DFT results

crystal, system, method, remark, decadic logarithm of the uptake rate ratio r(Cu(111))/r(HfO2) at 250 °C
bare Cu(111) as against amorphous HfO2 with 6.7 × 10¹⁴ OH/cm², "initial uptake of (cyclopentadienyl)trimethoxohafnium with no inhibitor, under 10 Pa of precursor", transition-state theory on optB88-vdW//r²SCAN+rVV10 (no better than guessing on published processes), "r2SCAN+rVV10 missed its lab check on sticking probabilities; first steps on ideal surfaces, not a film's selectivity; one patch of a glass that a learned potential made; this approach missed its lab check on selectivity; uptake on HfO2 may be too high", -6.0